Computed values

HSE run on YOsGe3 in I4mm finished: density of states N(E) averaged over approximately E_F ± 0.2 eV = 0.291 states/eV per atom
BEEF-vdW run on BaCdAu₂Zn in #22 finished: density of states N(E) averaged over approximately E_F ± 0.2 eV = 0.421 states/eV per atom